TiCo2Al2 (I4/mmm) | DFT (PBEsol) | a 2.751 Å | lattice parameter c 17.17 Å | crystal density 5.617 g/cm³ | nearest-neighbor distance averaged over all atoms 2.500 Å | shortest center-to-vertex distance in the Co coordination polyhedron 2.397 Å | first-shell Co bond distance (max.) 2.937 Å
TiNiAl4 (Amm2, #38) | r2SCAN+rVV10 | enthalpy of formation -0.40 eV/atom
SrSi2 (P63mc, #186), on the lattice of BaSi2 | DFT (r2SCAN) | density of states within about 0.2 eV of the Fermi energy 0.128 states/eV per atom | bulk resistivity × MFP, directional mean 97.91 10⁻¹⁶ Ω m² | ab-plane ρ × λ 97.06 10⁻¹⁶ Ω m²
BaLaIn4 (P6/mmm, #191) | DFT (PBEsol) | density of states within about 0.4 eV of the Fermi energy 0.669 states/eV per atom | G_Hill 21.82 GPa | Hill-averaged Young's modulus 54.95 GPa | C11 76.21 GPa | C12 28.24 GPa | C13 27.59 GPa
Ge3TeSe8 (R-3m, #166) | hybrid DFT (HSE06) | calculated electronic band gap 0.00 eV
Ba3SrZn2Bi2Sb2 (Pm, #6) | DFT-LDA (remark: doubtful: it includes the strain energy of another functional's geometry) | enthalpy of formation -0.78 eV/atom
Be5Pt (F-43m), -2.4% biaxial strain in the (001) plane | DFT (PBEsol) | strain energy per atom 15.63 meV per atom | half-trace of the in-plane stress tensor (compression negative) -12.09 GPa
Ti10CdIn (C2/m, #12) | hybrid DFT (HSE06) (remark: without LO-TO splitting) | highest optical phonon frequency at Γ 283 1/cm
P2Se (P21/m), -1.5% biaxial strain in the (001) plane | revM11 | calculated direct gap E_g,dir 4.822 eV
Sr3P2 (C2/m, #12) | DFT (PBEsol) | enthalpy of formation -1.08 eV/atom; vs observed: Sr3P2 (phase not stated): formation enthalpy = -152 kcal/mol (298 K)
YWN3 (Pm, #6) | LAK (remark: doubtful: it includes the strain energy of another functional's geometry) | enthalpy of formation -1.16 eV/atom
Hf2ZrTiO8 (Cmm2, #35), +1.2% biaxial strain in the (001) plane | DFT (r2SCAN) | first-shell Hf bond distance (max.) 2.120 Å | out-of-plane strain normal to (001) -0.726 %